Computed values

Compound; Space group; Theory; Normalized volume derivative of the magnetic moment, (V/M)(dM/dV); Hydrostatic bulk modulus [GPa]
SnVS₂; R3̄m; DFT (r2SCAN); 0.75; 60.7